compound, case, theory, lattice parameter β of the monoclinic cell [deg], V per cation [Å^3]
"monoclinic HfO2 (P21/c) alloyed with Sr and Ta at 6.25% and 12.5% of the metal sites, respectively", "fully relaxed, single Hf26Ta4Sr2O64 SQS", r²SCAN+rVV10, 99.0, 34.54